Computed values

With LDA, we obtain for Ca2AgO6I (space group R3, #146) an average ε_∞ of 3.949 and a direction-averaged n(0) of 1.987.
Calculations on InGa2Al2Sb5 (space group Cm) with AM05 (remark: doubtful: it includes the strain energy of another functional's geometry) yield a formation energy of -0.10 eV atom⁻¹.
With optB86b-vdW, we obtain for OsPdAs (space group F-43m, #216) a DOS near E_F (about ±0.2 eV) of 0.434 states/eV per atom and a mean Fermi speed of 7.184 10⁵ m/s.
With HSE06, we obtain for Sn3O4 (space group P21/c, #14) (-1% axial strain in the [001] direction) a calculated direct gap E_g,dir of 2.752 eV.
With PBEsol, we obtain for GeSi2 (space group I-4m2, #119) (-1% isotropic strain within the (001) plane) a lowest ω_opt(Γ) (< 0 if imaginary) of 90.37 cm^-1, a direction-averaged lattice contribution to the thermal conductivity at room temperature of 64.48 W/m·K, a κ_L (⊥ c, 300 K) of 67.82 W/m·K and a κ_l,avg (300 K, no isotope scattering) of 72.42 W/m·K.
Calculations on RbAlO2 (space group I-42d) with revTPSS yield a calculated band gap E_g of 4.07 eV.
With r2SCAN, we obtain for SrMgScPt2 (space group I-4m2, #119) a DOS near E_F (about ±0.2 eV) of 0.433 states/eV per atom.
Calculations on CaHOF (space group R3m) with AFQMC yield a cohesive energy of the solid of 4.771 eV atom⁻¹.